DFT results

formula  system  functional  remark  substrate work function before coating [eV]
clean Cu(100)  ordered monolayer of the amine C8H19N (R-NH2 → RNH2*, R = octyl), grafting density 4.51 molecules/nm², 2 per simulation cell  optB88-vdW on rev-vdW-DF2 geometries  not checked against measurements; noisy by about 0.05 eV  4.83